First-principles data

- low-cristobalite SiO₂ (101) facet terminated by single silanols at 4.9/nm², O atom (in C4H10AlO3; bonded to O and C; accepting an H bond from O) of the adsorbed product of the step O-AlEt2* + O3 → O-AlEt(CH2CH2-OOOH)* (earlier: AlEt3 monomer binds at O-H and loses Et as C2H6), at a coverage of 0.61/nm²: HSE06 ΔSCF on r²SCAN+rVV10 geometries (remark: its lab check passed, but had no case like this; the product may have lower forms; less sure, as electrons probably drifted into a level that the hole pulls down) core-level O 1s binding energy (from the vacuum level of the adsorbate-free surface, calibrated to one measured line) 539.00 eV, core-level O 1s binding-energy shift (relative to the substrate's own line) 1.05 eV
- indium phosphide (InP) (F4̄3m), Ga_P substitutional defect at a 90° Shockley partial with P core, Burgers vector 1/6⟨112⟩, line along ⟨110⟩, glide plane (111), core structure: glide set, with the double-period reconstruction, one defect per 16.7 Å of line: r2SCAN (remark: this method missed its lab check in Si) binding energy to the dislocation (positive if they attract, Fermi level 0.49 eV above the valence band) 1.79 eV, binding energy to the dislocation (positive if they attract, Fermi level 1.03 eV above the valence band) 1.98 eV
- bare bixbyite Y2O3(111), recoil ejection of O from the surface, primary knock-on atom O, 1.36 Å deeper than the outermost atom, 4 O–Y bonds to the slab, directed along the normal toward vacuum, 1.94 nm² cell, 0 K: r²SCAN molecular dynamics (remark: not checked against measurements) outward kinetic energy left to the O once it has escaped (estimated after a recoil of 11.09 eV) 0.48 eV, outward kinetic energy left to the O once it has escaped (estimated after a recoil of 13.62 eV) 3.23 eV
- amorphous Al2O3 on amorphous InGaZnO4, O atom (bonded to 1 H at 1.02 Å and 1 N at 1.36 Å with an angle of 106°; bonded to the added H and N; 3.6 Å into the amorphous InGaZnO4 from the interface) at N on O's site with added H (charge +5; spin moment 1 μB; 3.7 Å into the amorphous InGaZnO4 from the interface) in a stack: HSE06 (remark: one small model of the interface; includes a wider rearrangement of the stack; an unsure alignment; atoms move off their sites) intrinsic-atomic-orbital (IAO) charge of O (ground state) -0.41 e
- baddeleyite (ZrO₂), technetium replacing zirconium, net magnetization 1 μB (q = -2), 2 μB (q = -3): r2SCAN (remark: the spin is unsure; a lower electronic state was found; one charge is never the lowest (negative U); one charge would lose its carrier to a band; from an extrapolated curve; such values missed their lab check) relaxation energy (charge -3, from the geometry of charge -2) 1.97 eV
- α-Al2O3 (R-3c), F on O's site next to Hf on Al's site, charge -1, spin 1/2, about C1 symmetry, nucleus: Al with 1 F at 1.76 Å and 5 O at 1.93 to 2.01 Å, 3.01 Å from the atom with the most spin: DD-PBE0 on HSE06 geometries (remark: the isotropic part lacks core polarization) isotropic ²⁷Al hyperfine coupling a 65.3 MHz, axial ²⁷Al hyperfine coupling b (A∥ = a + 2b) 6.01 MHz
- H₂* → 2 H* on Al/Co-terminated CoAl(110) with 3.3 N(CH₃)₂ per nm² preadsorbed, supercell area of 0.91 nm²: rev-vdW-DF2 (remark: this method missed its lab check on clean surfaces' barriers; the saddle is mainly another motion than the bond's breaking) activation barrier from the adsorbed reactant 0.12 eV, reverse activation barrier from the separately adsorbed products 1.52 eV, energy of the transition state relative to the gas-phase reactant 0.03 eV
- cubic La2O3 (Ia-3), interstitial Cl: r2SCAN Bader charge of the Cl atom (defect charge +1) -0.02 e
- niobium nitride (Nb₄N₃) (I4/mmm), scandium replacing niobium, most stable of the symmetry-inequivalent sites, chemical-potential limits from the pure elements or the onset of spontaneous vacancies, other compounds neglected: PBEsol on r²SCAN geometries (remark: not checked against measurements) solution energy (Nb-rich, Sc from bulk Sc) -1.53 eV, solution energy (N-rich, Sc from bulk Sc) -3.57 eV
- cubic GaP, gold replacing gallium, charge +1, spin 3/2, about Td symmetry, nucleus: Ga with 4 P at 2.36 Å, 9.44 Å from the atom with the most spin, mean of 4 alike: HSE06 (remark: the ground state is unsure; the isotropic part lacks core polarization) isotropic ⁶⁹Ga hyperfine coupling a -1.16 MHz, axial ⁶⁹Ga hyperfine coupling b (A∥ = a + 2b) 0.02 MHz
- Ge(110) surface with each topmost Ge atom bonded to one H atom, etch step (*Ge)(*GeH)2Ge(CH3) + H2O(g) → (*Ge)(*GeH)Ge(CH3)(OH) + *GeH2 (H2O breaking the Ge-Ge chain bond), cell area 1.36 nm²: RPBE//r²SCAN+rVV10 (remark: not checked against measurements) adsorption energy before reaction (negative if bound) 0.00 eV, reaction energy (from the separated reactants to the product) 2.01 eV, reaction energy (from the separated reactants to the product, at the best site found) 1.88 eV
- Si(110) with adsorbed H covering the rest of the surface, band of the bend of SiH bonded to three Si (6 modes per cell) beside the reacting site before the step SiHCl3(g) → SiCl3* + H* (at two bonded surface atoms (bare Si and bare Si)), 1.3 nm² surface cell: rev-vdW-DF2 (remark: not checked against measurements) infrared intensity (per cell, field normal to the surface) 3.7 km/mol
- an As dangling bond (backed by two Ga and one In) near the interface of Al2O3 on In0.5Ga0.5As(110), 1.1 Å into the In0.5Ga0.5As from interface 2, the lower (110) face of In0.5Ga0.5As against Al2O3, total charge 0, reaction: As-H + H2O → As-OH + H2: HISS (remark: one path at one site in one model; an end point may not be fully relaxed; not checked against measurements) energy of the final state relative to the neutral passivated site alone and H2O in the gas 0.65 eV
- non-crystalline Ga-Zn oxide of metal composition Ga:Zn = 2:1, O atom (bonded to 3 Ga; 3.05 Å from the defect) at an O vacancy holding two H (charge 0; as two H on metals; the missing O was bonded to 2 Ga and 1 Zn; nearest metals Ga at 2.0 Å, Zn at 2.0 Å, Ga at 2.3 Å, Ga at 3.2 Å and Ga at 3.2 Å): r2SCAN (remark: not checked against measurements; a learned potential made the glass; with the core hole its sign may differ) initial-state O 1s binding-energy shift (relative to its element's mean in the defect-free film) 0.10 eV, initial-state O 1s binding-energy shift (relative to the same atom without the defect) 0.12 eV
- molybdenum silicide (MoSi₂) (I4/mmm), interstitial sulfur (Sᵢ) diffusion, slowest direction, parallel to [001]: RPBE + harmonic transition-state theory on rescaled r²SCAN geometries and vibrations (remark: not checked against measurements; most of the impurity would be trapped at vacancies, so a measured diffusivity would be lower) log10 of the diffusivity in m²/s (100 °C) -22.4, log10 of the diffusivity in m²/s (400 °C) -15.4, log10 of the diffusivity in m²/s (800 °C) -12.2, activation energy of diffusion (Arrhenius slope at 400 °C) 1.16 eV, log10 of the diffusion prefactor D0 in m²/s (400 °C) -6.7
- bare θ-TaN(0001), ending in Ta, reacted SiMe3Cl (split into C2H6Si (on Ta), CH3 (on Ta) and Cl (on Ta)), at a coverage of 1.12/nm²: r²SCAN on r²SCAN+rVV10 geometries (remark: the surface is metastable, as it has a lower form; other products may be lower) work function with the adsorbate 3.90 eV